| crystal | space group | theory | orbital moments (spins along c, Sr) [μB] | orbital moments (spins along c, Mn) [μB] | orbital moments (spins along c, P) [μB] | orbital moments (spins along a, Sr) [μB] | orbital moments (spins along a, Mn) [μB] |
|---|---|---|---|---|---|---|---|
| tetragonal SrMnNiP2 | I-4m2 | r2SCAN+SOC | -0.003 | -0.007 | -0.004 | -0.001 | 0.009 |